Computed values

With G0W0@ωB97X-D3(BJ)//ωB97X-D3(BJ), we obtain for gaseous Pt(CO)3(CNMe) (name: tricarbonyl(methyl isocyanide)platinum) (remark: not checked against measurements) a negative of the energy of occupied level 7 relative to vacuum, counted from the highest, degenerate levels grouped of 16.4 eV, a negative of the energy of occupied level 8 relative to vacuum, counted from the highest, degenerate levels grouped of 16.9 eV, a negative of the energy of occupied level 9 relative to vacuum, counted from the highest, degenerate levels grouped of 18.6 eV, a negative of the energy of occupied level 10 relative to vacuum, counted from the highest, degenerate levels grouped of 18.9 eV, a negative of the energy of occupied level 11 relative to vacuum, counted from the highest, degenerate levels grouped of 19.0 eV and a negative of the energy of occupied level 12 relative to vacuum, counted from the highest, degenerate levels grouped of 25.4 eV. With r2SCAN+rVV10, we obtain for the reaction Ge-S + HCl → Ge-Cl + H-S of one molecule with one Ge-S bond in amorphous-phase GeS2 (at one 2.27 Å bond picked as typical, with the attacked Ge bonded to 4 S, and the leaving S to 2 Ge at an angle of 82° to the bond, at the transition state) (remark: a learned potential made the glass; a higher saddle may lie on the way) a Bader charge on Ge at the site of attack of 1.40 e, a Bader charge on the leaving S atom of -0.37 e, a Bader charge on the Cl atom of the molecule of -0.64 e and a net Bader charge on the transferring H of 0.13 e. With r2SCAN, we obtain for a Zn atom (bonded to 4 O; 3.49 Å from the defect) at interstitial H (charge -1; as H on metal; nearest metals In at 1.8 Å, In at 2.7 Å, Zn at 2.9 Å, In at 2.9 Å and Zn at 3.5 Å) in In-Zn-O in the amorphous phase (In:Zn at. ratio 1:1) (remark: not checked against measurements; a learned potential made the glass; the structure isn't a minimum in HSE06; usually not the lowest form at this charge; without the cell's charged background, about 0.2 eV higher per unit of positive charge; with the core hole its sign may differ) an initial-state ΔBE(Zn 1s) vs. the Zn mean in the defect-free film of 0.01 eV and an initial-state Zn 1s core-level binding energy shift relative to the same atom in the defect-free structure of 0.04 eV. Calculations on the recoil ejection of GaCl from the surface of initially bare GaAs(110), then modified (added Cl: 3.0 per nm²) (kick along the outward normal to the group GaCl as a whole with ligands that it shared with its neighbours, which has 3 Ga-As and 1 Cl-Ga bonds to the surface and whose Ga lies 1.91 Å below the highest atom, 1.35 nm² cell at 0 K, one trajectory after a recoil of 5.882 eV) with r2SCAN molecular dynamics yield an upward displacement of the GaCl after 232.96 fs of 3.50 angstrom. Calculations on the Al-P pair (Al_Si–P_Si) in Si2N2O (space group Cmc21, #36) (in its lowest form at each charge) with DD-r2SCAN (remark: not checked against measurements) yield a charge-state +1 relaxation volume, Fermi level pinned to the valence band edge of -0.7 Å3 and a relaxation volume in charge state +1 with the Fermi level at the conduction band minimum of 9.4 Å3. Calculations on Hf on Si's site next to interstitial F in α-quartz SiO2 (space group P3221) (net spin 1 μB at charge 0 and 0 μB at charge -1, in a metastable form at charge -1) with DD-r2SCAN (remark: from an extrapolated curve; such barriers missed their lab check, and real ones can be far lower) yield a classical activation energy for hole capture at charge -1, from the CC diagram of 0.61 eV. With LAK on r2SCAN geometries, we obtain for Sb-site-doped InSb (F-43m) with 9.0×10²⁰ S atoms per cm³ (6.25% of that sublattice) (periodic array of neutral dopants, at the undoped r2SCAN+rVV10 lattice, no spin-orbit coupling) (remark: not checked against measurements) a ΔE_VBM (doped minus undoped, host cores aligned) of -0.134 eV, a Bloch spectral weight of the VB edge of 91 %, a fraction of the valence band edge state on sulfur of 1.6 %, a host-core-aligned shift of the conduction band minimum (CBM) with doping of -0.364 eV, a remaining spectral weight at the bottom of the conduction band of 88 % and a S character of the CBM of 3.1 %. Calculations on a Ga atom (bonded to 4 O; 3.59 Å from the defect) at an O vacancy (charge +2; the missing O was bonded to 3 Ga; nearest metals Ga at 2.4 Å, Ga at 2.7 Å, Ga at 2.8 Å, Ga at 3.0 Å and Ga at 3.0 Å) in Ga2O3 with an amorphous structure with r2SCAN (remark: not checked against measurements; a learned potential made the glass; without the cell's charged background, about 0.2 eV higher per unit of positive charge; with the core hole its sign may differ) yield an initial-state ΔBE(Ga 1s) vs. the Ga mean in the defect-free film of 0.49 eV and an initial-state Ga 1s core-level binding energy shift relative to the same atom in the defect-free structure of -0.06 eV. With DD-RSH-CAM, we obtain for a substitutional C impurity at the Zn site in sphalerite (ZnS) (remark: a charge may not be stable) a charge-state transition level (2−/−) referenced to the VBM of 3.87 eV and a charge-state transition level (2−/−) under the CBM of 0.22 eV. Calculations on Al0.67Sc0.33N (wurtzite), Ca content 4.17% and Ti content 4.17% of cation sites (stress-free, one quasi-random Al28Sc16Ti2Ca2N48 cell, uniform polarization reversal through the layered hexagonal structure) with LDA (remark: not checked against measurements; probably an upper bound) yield a ferroelectric switching barrier of 37.2 meV per formula unit. With TASK on r2SCAN geometries, we obtain for crystalline GaAlAs2 (P-4m2) with 3.4×10²⁰ cm⁻³ of Be impurities at 3.12% Ga-site occupancy (ordered alloy, periodic array of neutral dopants, at the undoped r2SCAN lattice, no spin-orbit coupling) (remark: not checked against measurements) a valence band maximum relative to the Fermi level in the undoped crystal with the same hole density and a uniform neutralising background of 0.126 eV. Calculations on cubic SrTiO3:Sb (Pm-3m) with Sb_Ti on 3.7% of Ti sites, 6.2×10²⁰ cm⁻³ (periodic array of neutral dopants, at the undoped r2SCAN lattice, site symmetry m-3m) with r2SCAN (remark: not checked against measurements; forms that distort the whole host were lower) yield an interatomic distance from Sb averaged over its first nearest neighbors (1NN) of 1.953 angstrom, a Sb offset from the regular lattice position of 0.00 angstrom and an average first-nearest-neighbor (1NN) distance at the host site prior to substitution of 1.953 angstrom. With r2SCAN+rVV10, we obtain for the etch step (*Si)3SiF + NF3(g) → (*Si)2SiF2 + *Si(NF2) (NF3 breaking the Si-Si back bond) on Si(111) covered by 1 ML F (one per top Si atom) (1.15 nm² cell) (remark: a structure isn't fully relaxed; the saddle covers only part of the step) a ZPE correction to E_TS (referenced to separated reactants) of -0.02 eV. With PBEsol, we obtain for (Y, W) co-doped monoclinic HfO2 (P21/c) with 6.25% Y and 3.12% W on the cation sites (stress-free, one quasi-random Hf29Y2WO64 cell) (remark: not checked against measurements) a mean optical dielectric constant of 5.01. With DD-PBE0 on HSE06 geometries, we obtain for Fe on Ga's site next to Li on Ga's site in wurtzite GaN (space group P63mc) (charge +1, spin 3, about Cs symmetry) (remark: may be spin-contaminated) a net unpaired spin on all iron atoms combined of 3.63 electrons, a net unpaired spin on all gallium atoms combined of 0.10 electrons, a net unpaired spin on all lithium atoms combined of 0.07 electrons and a net unpaired spin on all nitrogen atoms combined of 2.21 electrons. Calculations on tBuOH adsorbed on bare monoclinic ZrO2(-111) (coverage 0.75 per nm², intact) with HSE06-D3//r2SCAN+rVV10 (remark: at best metastable, as a reacted form is lower in r2SCAN+rVV10) yield an adsorption energy (negative if bound) of -1.64 eV. With r2SCAN, we obtain for an O atom (of a hydroxyl; neighbours Ga at 2.07 Å (which has 4 O), In at 2.20 Å (6 O), In at 2.26 Å (7 O); H at 0.979 Å; 0.98 Å from the defect) at interstitial H (charge -1; as a hydroxyl; nearest metals Ga at 2.6 Å, Ga at 2.6 Å, In at 2.6 Å, Ga at 2.6 Å and In at 2.7 Å) in amorphous multicomponent oxide with In, Ga and Zn cations in a mole ratio of 3:2:1 (remark: such values missed their lab check; a learned potential made the glass; it may ionize in a larger cell; metals trap two of the electrons, and in HSE06 such forms are almost never as stable as charge +1) a ¹⁷O QCC (C_Q) of -5.72 MHz and a quadrupolar asymmetry parameter η_Q of 0.58. With harmonic transition-state theory on RPBE//rev-vdW-DF2, we obtain for the reaction CHCHO* + O* → CHCO* + OH* on Ir(100) (remark: a much lower path may exist) a common logarithm of the rate constant of the forward reaction in s⁻¹ per site, at 200 °C and unit coverages of 3.3, a common logarithm of the rate constant of the forward reaction in s⁻¹ per site, at 300 °C and unit coverages of 5.2, a common logarithm of the rate constant of the forward reaction in s⁻¹ per site, at 400 °C and unit coverages of 6.5 and a log10 of the reverse rate constant in s⁻¹ at 300 °C, per site at unit coverages of 0.0. With transition-state theory on r2SCAN+rVV10, we obtain for an adsorbed Fe monomer on Ru(0001) with a complete H adlayer occupying the threefold fcc sites (remark: this method missed its lab check on barriers) a single-path hopping rate in the most favourable direction at 25 °C of 26000 s⁻¹, a single-path hopping rate in the most favourable direction at 100 °C of 1.1e+06 s⁻¹, a single-path hopping rate in the most favourable direction at 250 °C of 8.4e+07 s⁻¹ and a single-path hopping rate in the most favourable direction at 400 °C of 9.2e+08 s⁻¹. Calculations on an O atom (in CHO2; bonded to C; accepting an H bond from O) of the adsorbed product of the step OH* + HCOOH → O2CH* + H2O on hydroxylated SnO2(110) surface of rutile carrying 4.7 terminal plus 4.7 bridging OH per nm² (coverage 0.78 per nm²) with PBEsol ΔSCF on r2SCAN+rVV10 geometries (remark: its lab check passed, but had no case like this; the product may have lower forms) yield an E_B(O 1s) (adsorbate-free surface E_vac = 0, calibrated to one experimental line) of 537.25 eV and an O 1s chemical shift referenced to the substrate's own O 1s line of 1.31 eV. Calculations on the band of the C-C stretch of CH3 bonded to C (one mode per cell) at the reacting site before the step O-H* + O-ZnEt* → (O)2Zn* + C2H6 (earlier: ZnEt2 binds at O-H and loses Et as C2H6) on amorphous InGaZnO4 with 6.9 OH per nm² (1.2 nm² cell) with rev-vdW-DF2 (remark: one small patch, and a learned potential made the glass) yield a ⟨d⟩ of the stretching bonds of 1.533 angstrom. With HSE06, we obtain for the In-Lu pair (In_Hf–Lu_Hf) in monoclinic HfO2 (space group P21/c, #14) (charge -1, spin 1/2, about C1 symmetry, nucleus: Lu with 7 O at 2.15 to 2.30 Å, part of the defect, 2.23 Å from the atom with the most spin) (remark: this charge is never the stable one; the isotropic part lacks core polarization) a smallest-magnitude principal ¹⁷⁵Lu hyperfine value of -31.0 MHz, a principal ¹⁷⁵Lu hyperfine value (middle in size) of -33.9 MHz and a principal ¹⁷⁵Lu hyperfine value (largest in size) of -36.1 MHz. With r2SCAN-D4/SMD//B3LYP-D4, we obtain for the aqueous cleavage of the Si-Ge bond of Si(OH)-Ge at a corner of a ten-atom cage cut from silicon and capped with H, as on a (111) face, with Si elsewhere (a cluster model of SiGe) by OH⁻ (3 further explicit waters, etchant at 1 mol/L, an alternative to the lowest path found, associative path) (remark: this method missed its lab check; ωB97M-V's barriers for Ge and SiGe are far above those from measured etch rates) a largest free energy barrier at 25 °C measured from the reactants or any preceding minimum of 64.2 kJ/mol. With LAK on r2SCAN geometries, we obtain for an In atom (bonded to 5 O; 3.66 Å from the defect) at an O vacancy (charge +2; the missing O was bonded to 3 In; nearest metals In at 2.0 Å, In at 2.5 Å, In at 3.4 Å, In at 3.5 Å and In at 3.7 Å) in In-Zn-O in the amorphous phase (In:Zn at. ratio 2:1) (remark: such values missed their lab check, which had only other elements; a learned potential made the glass) a ¹¹⁵In quadrupolar coupling constant C_Q of -220 MHz.